DFT results

r²SCAN+rVV10 run on parallel GaSe-type InS/SnSe₂ heterobilayer (InS on top) in AbC/BccB stacking, stacking notation starts at the bottom, capitals mark anions, common in-plane lattice imposed on the layers (remark: not checked against measurements) finished: VBM vs. upper vacuum level (at 0.25 of Γ→M) = -6.398 eV, layer 1 contribution to the VBM (layers counted from the bottom) = 100 %, layer 2 contribution to the VBM (layers counted from the bottom) = 0.00 %, conduction band minimum at M relative to the top vacuum level = -5.295 eV, proportion of the conduction-band-edge state localised in layer 1 from the bottom = 98 %, proportion of the conduction-band-edge state localised in layer 2 from the bottom = 2 %
HSE06 on r²SCAN+rVV10 geometries run on bilayer of MoSiGeN4 (N-Si-N-Mo-N-Ge-N from the bottom) on MoSi2N4 in AbBcBbA CaAbAaC stacking, stacking notation starts at the bottom, capitals mark anions, common in-plane lattice imposed on the layers (remark: not checked against measurements) finished: VBM at Γ relative to the vacuum level above = -6.313 eV, layer 1 contribution to the VBM (layers counted from the bottom) = 4 %, layer 2 contribution to the VBM (layers counted from the bottom) = 96 %, CB edge position (K point) vs. top vacuum level = -4.340 eV, proportion of the conduction-band-edge state localised in layer 1 from the bottom = 100 %, proportion of the conduction-band-edge state localised in layer 2 from the bottom = 0.00 %
HSE06 on r²SCAN+rVV10 geometries run on SnSSe-GaSe heterobilayer in AbbA BcA stacking with SnSSe uppermost, its S atoms at the interface, Sn in the middle and Se outermost, stacking notation starts at the bottom, capitals mark anions, common in-plane lattice imposed on the layers (remark: not checked against measurements) finished: VBM relative to the vacuum level above (at 0.21 of the way from Γ to K) = -5.996 eV, layer 1 contribution to the VBM (layers counted from the bottom) = 92 %, layer 2 contribution to the VBM (layers counted from the bottom) = 8 %, conduction band minimum at M relative to the top vacuum level = -4.883 eV, proportion of the conduction-band-edge state localised in layer 1 from the bottom = 2 %, proportion of the conduction-band-edge state localised in layer 2 from the bottom = 98 %
DFT-LDA run on bilayer of BiTeBr (Te-Bi-Br from the bottom) on BiTeBr (Br-Bi-Te from the bottom) in AcB AcB stacking, bottom-up stacking notation, uppercase anions (remark: not checked against measurements) finished: valence-band maximum (VBM) vs. vacuum above the slab = -6.007 eV, E_CBM − E_vac (top side) = -5.031 eV